First-principles data

Task: estimate the DFT-r2SCAN result for hexagonal Ba3Bi2CrO3 (P-6m2).
Answer: net spin moment 0.00 Bohr magnetons per atom

Q: What does r2SCAN+rVV10 give for K2LaBr5 (Pnma)?
A: The volume is 31.9 A^3/atom.

Q: What does DFT-r2SCAN give for tetragonal KMn2CuP2 (I4/mmm)?
A: The formation energy from the elements is -0.52 eV atom⁻¹.

Q: What does r2SCAN+rVV10 give for KNi2CrO6 (P-31m)?
A: The formation energy from the elements is -1.57 eV atom⁻¹.

Task: estimate the DFT-r2SCAN result for tetragonal Fe3GaN4 (I-42m).
Answer: ρ 5.43 g cm⁻³ and E_coh 4.71 eV atom⁻¹

Task: estimate the a study of an altermagnet's splitting in HSE06 (with r2SCAN's k-mesh correction) result for monoclinic Sr2ErRuO6 (P2_1/c) (remark: from a coarse k-mesh).
Answer: mean AM spin splitting at the HSE06 level 0.017 eV

Q: What does DFT-r2SCAN give for trigonal Li3LuP2 (P-3m1)?
A: The G is 58 GPa and the Young modulus is 135 GPa.

Q: What does DFT-r2SCAN give for D03 Fe3Co?
A: The volume is 11.4 A^3/atom.